Calculated properties

With HSE, we obtain for LiCs₃Ge₄ in No. 62 a computed band gap of 1.6 eV.